DFT results

Calculations on Ti5VC3 (P31m) with hybrid DFT (HSE06) yield an atomic volume of 12.6 A^3/atom.
Calculations on Rb2CaI3Cl (Immm) with SevenNet-l3i5 (machine-learned potential) yield a GH of 3.72 GPa, a Young's modulus E in the Hill approximation of 10.15 GPa, a νH of 0.366, a longitudinal wave velocity of the polycrystalline aggregate of 2.305 km s⁻¹, a polycrystalline shear wave velocity of 1.060 km s⁻¹ and a Debye temperature from elastic wave velocities of 99.98 K.
Calculations on Mg2CdZnO4 (No. 115) with DFT (r2SCAN) yield an εs of 7.5.
With hybrid DFT (HSE06), we obtain for BaHfAs2O8 (No. 12) an electron band mass of 0.47 m_e.
Calculations on In3BN2P2 (P-4m2) with DFT (PBEsol) yield a lowest zone-center optical phonon frequency (negative if imaginary) of 66.41 1/cm.
Calculations on CaF2 (Fm-3m) with DFT (PBEsol) yield a lowest zone-center optical phonon frequency (negative if imaginary) of 248.9 1/cm, an average κL at 300 K of 8.846 W m⁻¹ K⁻¹ and a mean phonon thermal conductivity κph at 300 K, excluding phonon-isotope scattering of 8.886 W m⁻¹ K⁻¹. As measured, CaF2 (Fm-3m) has a thermal conductivity of 9.7 W/(m K).
Calculations on Ba4Pd2CuAuP4 (No. 44) with DFT (r2SCAN) yield an avg. distance from Au to its 3 NNs of 2.530 angstrom.
Calculations on Ti4SbN2S (No. 187) with MACE-MPA-0 (machine-learned potential) yield an elastic modulus C44 of 97.63 GPa, a νH of 0.274, a longitudinal wave velocity of the polycrystalline aggregate of 7.182 km s⁻¹, a polycrystalline shear wave velocity of 4.008 km s⁻¹ and a Debye temperature from elastic wave velocities of 561.3 K.
Calculations on CuHg2AlS4 (I-4) with rev-vdW-DF2 yield an atomic volume of 22.3 A^3/atom.
With MACE-MPA-0 (machine-learned potential), we obtain for stannite Cu2HgSnTe4 (+1.5% shear strain between [110] and [001]) a lowest zone-center optical phonon frequency (negative if imaginary) of 38.73 1/cm.
Calculations on Ti3Ir2NiZn3 (No. 189) with optPBE-vdW yield a formation energy from the elements of -0.54 eV atom⁻¹.
Calculations on Sc2Zr2FeRuCo2 (I4mm) with PET-OMat-S (machine-learned potential) yield a GH of 61.01 GPa, a Young's modulus E in the Hill approximation of 158.7 GPa, a largest normal-mode wavenumber at the simulation cell's Brillouin-zone center of 298.9 1/cm, a mixing energy relative to ScZrRuCo and ScZrFeCo in the P4mm structure of 6.186 meV/atom, a νH of 0.300 and a longitudinal wave velocity of the polycrystalline aggregate of 5.508 km s⁻¹.
With hybrid DFT (HSE06), we obtain for RbScO2 (No. 194) a calculated smallest valence-to-conduction band gap at the same k-point of 5.508 eV.
With SevenNet-l3i5 (machine-learned potential), we obtain for ZrAl2 (No. 191) (remark: without LO-TO splitting) a highest phonon wavenumber at q = 0 (without LO–TO splitting) of 431 1/cm.
Calculations on Cd2HgS2Te (Imm2) with DFT (LDA) yield an atomic volume of 26.7 A^3/atom.
Calculations on NaCu3SSe (P3m1) with DFT (PBEsol) (remark: without LO-TO splitting) yield a highest phonon wavenumber at q = 0 (without LO–TO splitting) of 416 1/cm.
Calculations on BaTa2As2O11 (No. 166) with hybrid DFT (HSE06) yield a formation energy from the elements of -2.33 eV atom⁻¹.
With hybrid DFT (HSE06), we obtain for Nb2MoAu (P4/mmm) a formation energy from the elements of -0.09 eV atom⁻¹.
Calculations on CsAg2I3 (No. 71) with DFT (PBEsol) yield a mean clamped-ion dielectric constant of 5.081 and a n_avg (long-wavelength limit, mean over directions) of 2.254.
With DFT (PBEsol), we obtain for HfGe (No. 63) an atomic volume of 17.8 A^3/atom.
With DFT (PBEsol), we obtain for Mg3Ni4Pd2Sb3 (No. 44) a B0 of 120 GPa.
Calculations on SrZrCu2Zn2 (No. 164) (on the lattice of SrZrPt2Zn2) with DFT (r2SCAN) yield a phonon-limited in-plane resistivity ρab at 300 K of 28.44 micro-ohm cm, an e-ph resistivity at 300 K (I ∥ c) of 199.3 micro-ohm cm, a λep of 0.611 and an electronic mean free path at T = 300 K of 3.865 nm.
With AM05, we obtain for Fe2Co (No. 139) (at 8 GPa) a near-Fermi-level density of states (DOS, window half-width ≈ 0.2 eV) of 0.601 states/eV per atom, a Fermi-surface average of vF of 4.261 10⁵ m/s, a spin polarization P close to the Fermi level of -42.47 % and a maximum site-projected spin moment of 2.519 μ_B.
With DFT (r2SCAN), we obtain for Ti6AlInN2 (No. 225) a near-Fermi-level density of states (DOS, window half-width ≈ 0.4 eV) of 1.056 states/eV per atom, a largest normal-mode wavenumber at the simulation cell's Brillouin-zone center of 604.0 1/cm and a mixing energy relative to Ti3InN and Ti3AlN in the Pm-3m structure of 6.949 meV/atom.